Calculations on Ge(111), H-capped at every top Ge atom, with Br in place of 4.8 H per nm² (cell area 1.25 nm²) with HSE06//r2SCAN+rVV10 (remark: r2SCAN+rVV10 missed its lab check on level shifts) yield a valence band maximum of the slab's upper half relative to vacuum of -5.82 eV and an E_CBM − E_vac for the slab's top half of -4.68 eV.

Calculations on the reaction Ru(MeCp)2* → Ru(MeCp)* + (MeCp)* on Ru(0001) precovered with 7.5 NH per nm² (A = 1.59 nm²) with RPBE//rev-vdW-DF2 (remark: the layer has a lower arrangement that the search missed; DFT didn't follow the whole path; the reactant is unbound in this method, so this means little) yield a reaction barrier measured from the adsorbed reactant of 3.07 eV.

Calculations on adsorption of CF₂ on InP(100)-(2×2) with P–P dimers, each bonded to one H (coverage 0.72 per nm², reacted: its C on 2 P, inserted into a surface bond, and in the surface 1 P-P bond opened) with ωB97M-V//r2SCAN+rVV10 (remark: not checked against measurements; other products may be lower) yield a reactive adsorption energy E_ads vs. gas-phase adsorbate (more negative = stronger binding) of -2.12 eV.

With PBEsol ΔSCF on HSE06 geometries, we obtain for an As atom (bonded to 1 Ga at 2.47 Å, 1 As at 2.50 Å and 1 In at 2.65 Å; 5.1 Å from the defect's centre; 0.9 Å into the In0.5Ga0.5As from the interface) at a regular As-As bond with added F (charge -1; 0.2 Å into the In0.5Ga0.5As from the interface) in a stack of Al₂O₃ on the As-terminated In₀.₅Ga₀.₅As(001) surface (remark: atoms' shifts narrowly missed their lab check; one small model of the interface; the alloy is an ordered stand-in; the passivant doesn't stay bonded at the defect) an As 3d core-level shift relative to the mean binding energy inside defect-free In₀.₅Ga₀.₅As of 0.12 eV, an As 3d core-level shift in the initial-state approximation, relative to the average for atoms inside the In₀.₅Ga₀.₅As in the absence of the defect of 0.08 eV and a core-hole relaxation part of the As 3d chemical shift with respect to the mean line inside the defect-free In₀.₅Ga₀.₅As of 0.04 eV.

Calculations on the oxygen–tungsten complex (Oᵢ–W(Hf)) in ZrHfO₄ (Pc) (polar orthorhombic phase, Hf and Zr in alternate (001) planes, charge -1, spin 1/2, about C1 symmetry, nucleus: O with 1 W at 1.85 Å and 2 Zr at 2.30 to 2.38 Å, part of the defect, 1.85 Å from the atom with the most spin) with DD-PBE0 on HSE06 geometries yield a ¹⁷O isotropic hyperfine coupling constant of 2.73 MHz, a ¹⁷O anisotropic hfi parameter (A∥ − a)/2 of 1.94 MHz, a ¹⁷O quadrupole coupling constant of 3.53 MHz and a Voronoi spin population of the atom of -0.003 electrons.

Calculations on the reaction O-Si(SiCl3)Cl2* + glycol → O-Si(SiCl3)Cl(OCH2CH2OH)* + HCl (co-reactant's ligand exchange; following O-H* + Si2Cl6 → O-Si(SiCl3)Cl2* + HCl; the grafted Si is bonded to one O of the surface; SiCl3 = trichlorosilyl) on α-cristobalite SiO2(101) with 4.9 single silanols per nm² (1.63 nm² cell) with transition-state theory on HSE06-D3(BJ)//r2SCAN+rVV10 with a CCSD(T) cluster correction (remark: r2SCAN+rVV10 missed its lab check on barriers; a higher saddle may lie on the way) yield a log10(r/s⁻¹) per free site from the gas at 1 Torr and 100 °C of 1.9, a log10(r/s⁻¹) per free site from the gas at 1 Torr and 200 °C of 1.1, a log10(r/s⁻¹) per free site from the gas at 1 Torr and 300 °C of 0.7, a log10(r/s⁻¹) per free site from the gas at 1 Torr and 400 °C of 0.3, a decadic logarithm of the unimolecular rate constant (s⁻¹) for reaction of the adsorbed complex at 100 °C of 3.6 and a decadic logarithm of the unimolecular rate constant (s⁻¹) for reaction of the adsorbed complex at 200 °C of 5.5.

With RPBE on r2SCAN geometries, we obtain for yttrium at the titanium position (Y(Ti)) in Ti₃SiC₂ (P6₃/mmc) (most stable of the symmetry-inequivalent sites) (remark: not checked against measurements) a solution energy of Y relative to bulk Y and bulk Ti of 1.62 eV.

Calculations on Br atom transfer from adsorbed MoOBr to the Si-terminated Mo₅Si₃(110) surface, leaving MoO* with RPBE//rev-vdW-DF2 (remark: the barrier may be too low, as DFT didn't follow the whole path) yield a reaction barrier measured from the adsorbed reactant of 0.85 eV.

With r2SCAN with half a core hole, we obtain for an O atom (neighbours Ga at 1.83 Å (which has 5 O), Zn at 1.96 Å (4 O), Zn at 1.98 Å (4 O)) in amorphous Ga-Zn-O with Ga:Zn = 1:1 (quenched structure 3, no defects, broadening of 1 eV, energy axis shifted so the ZnO peak matches experiment) (remark: such values missed their lab check; a learned potential made the glass) an O K-edge absorption onset at a cross section of 0.25 Mb of 531.98 eV, an O K-edge absorption centroid position in the 528–548 eV window of 538.98 eV, an oxygen K-edge absorption peak energy (1st of 2 peaks) of 537.3 eV and an energy of the 2nd of 2 peaks in the O K-edge XANES of 538.9 eV.

Calculations on Ga on Si's site next to S on Si's site in diamond cubic Si (Fd-3m) (charge 0, spin 1/2, about C3v symmetry, nucleus: Si with 4 Si at 2.35 to 2.37 Å, 3.78 Å from the atom with the most spin, mean of 6 alike) with HSE06 (remark: probably depends on the cell's size; the isotropic part lacks core polarization) yield a ²⁹Si isotropic hyperfine coupling constant of -17.5 MHz and a b(²⁹Si) (A∥ = a + 2b) of -0.89 MHz.

With RPBE//rev-vdW-DF2, we obtain for H–I bond cleavage in HI* on Si-terminated tetragonal MoSi₂(112) precovered to 6.5 I per nm² (A = 1.24 nm²) (remark: the layer has a lower arrangement that the search missed; the surface itself rearranges) a transition-state energy referenced to the vapor-phase reactant of 1.08 eV and a change in transition-state energy from the clean surface, with both energies relative to the gas of 0.87 eV.

Calculations on the reaction OH* + MeOH → OMe* + H2O (surface group's replacement) on hydroxylated bixbyite Y2O3(111), with 3.1 bridging OH per nm² (1.94 nm² cell) with r2SCAN+rVV10 (remark: the product isn't quite the equation's) yield a position of the slab's highest filled level on the vacuum scale following the reaction and release of any volatile product of -5.22 eV, a vacuum-aligned lowest empty level of the slab after reaction and purge of any gaseous product of -1.34 eV and a reaction-induced change in the cell's outward surface dipole, with any gaseous byproduct removed, relative to the surface before the step of -0.09 e Å.